First-principles data

Within LC-ωPBE-D3(BJ)/SMD//B3LYP-D4, the aqueous oxidation of the Si-H bond of Si(SiH3)3-H (a cluster model of silicon) by peracetic acid with HF (3 further explicit waters, etchant at 1 mol/L, its parts already together, one-step oxidation) (remark: this method missed its lab check; B3LYP-D4 and ωB97M-V disagree, so the saddle may be misplaced) is found to have a Δ‡G at 25 °C (greatest increase from the reactants or any preceding local minimum) of 157.0 kJ/mol and a per-bond log10 TST rate (rate in s⁻¹) for 1 M preassociated etchant at T = 25 °C of -14.7.

H3PO4 attack on a GaCl2(H2O)-PH2 cluster representing GaP with Ga–P bond rupture in aqueous medium (3 further explicit waters, etchant at 1 mol/L, an alternative to the lowest path found, a path on which the metal first binds the new group) was studied in LC-ωPBE-D3(BJ)/SMD//B3LYP-D4 (remark: this method missed its lab check; the metal has fewer neighbors than in many solids, so may react far more easily than its film; the metal may hold too few waters; ωB97M-V's barriers on metals are below measured ones), where its Δ‡G at 25 °C (greatest increase from the reactants or any preceding local minimum) equals 37.0 kJ/mol.

aqueous-phase scission of the silicon–oxygen bond in Si(OH)F2-OSiH3 (a molecular model for SiO2) by the H2F3⁻ ion (3 further explicit waters, etchant at 1 mol/L, an alternative to the lowest path found, associative path) was studied in r²SCAN-D4/SMD//B3LYP-D4 (remark: this method missed its lab check), where its Δ‡G at 25 °C (greatest increase from the reactants or any preceding local minimum) equals 30.8 kJ/mol.

Within ωB97M-V/SMD//B3LYP-D4, the aqueous cleavage of the Si-N bond of SiF-NH at a corner of the cage Si4(NH)6, whose other corners bear H (a cluster model of silicon nitride) by H3PO4 (3 further explicit waters, etchant at 1 mol/L, associative path) (remark: this method missed its lab check; ωB97M-V's Si-N barriers are far below those from measured etch rates) is found to have a Δ‡G at 25 °C (greatest increase from the reactants or any preceding local minimum) of 24.9 kJ/mol, a common logarithm of the transition-state theory (TST) rate per bond per second in 1 molar etchant at 25 °C of 8.4 and a common logarithm of the per-bond second-order rate constant k2 in L mol⁻¹ s⁻¹ (Eyring theory, 25 °C, infinite dilution) of 8.4.

Within r²SCAN-D4/SMD//B3LYP-D4, aqueous Si-O scission with F⁻ as the etching species (Si(OH)3-OSiH3 cluster for SiO2) (6 further explicit waters, etchant at 1 mol/L, associative path) (remark: this method missed its lab check) is found to have a Δ‡G at 25 °C (greatest increase from the reactants or any preceding local minimum) of 55.9 kJ/mol and a common logarithm of the transition-state theory (TST) rate per bond per second in 1 molar etchant at 25 °C of 3.0.

Within ωB97M-V/SMD//B3LYP-D4, the nucleophilic cleavage by F⁻ of the Si–N bond in the SiF3-NHSiH3 cluster model of Si3N4 in aqueous media (no further explicit waters, etchant at 1 mol/L, associative path) (remark: this method missed its lab check; rough, as its top isn't a saddle; with so few waters the separated reactants lie too high, so the etchant seems too reactive; ωB97M-V's Si-N barriers are far below those from measured etch rates) is found to have a Δ‡G at 25 °C (greatest increase from the reactants or any preceding local minimum) of 220.0 kJ/mol, a common logarithm of the transition-state theory (TST) rate per bond per second in 1 molar etchant at 25 °C of -25.7 and a common logarithm of the per-bond second-order rate constant k2 in L mol⁻¹ s⁻¹ (Eyring theory, 25 °C, infinite dilution) of -5.6.

Ge–Si scission by OH⁻(aq) in SiGe underneath its native oxide (cluster model: Ge(OSiH3)(SiH3)2-SiH3) (3 further explicit waters, etchant at 1 mol/L, associative path) was studied in LC-ωPBE-D3(BJ)/SMD//B3LYP-D4 (remark: this method missed its lab check; rough, as its top isn't a saddle; ωB97M-V's barriers for Ge and SiGe are far above those from measured etch rates), where its Δ‡G at 25 °C (greatest increase from the reactants or any preceding local minimum) equals 115.8 kJ/mol and its common logarithm of the transition-state theory (TST) rate per bond per second in 1 molar etchant at 25 °C equals -7.5.

Within ωB97M-V/C-PCM//B3LYP-D4, the aqueous cleavage of the Si-Br bond of Si(SiH3)3-Br (a cluster model of silicon after a halogen's etch) by water (helped by F⁻) (3 further explicit waters, etchant at 1 mol/L, associative path) (remark: this method missed its lab check; rough, as its top isn't a saddle) is found to have a Δ‡G at 25 °C (greatest increase from the reactants or any preceding local minimum) of 32.1 kJ/mol and a common logarithm of the transition-state theory (TST) rate per bond per second in 1 molar etchant at 25 °C of 7.2.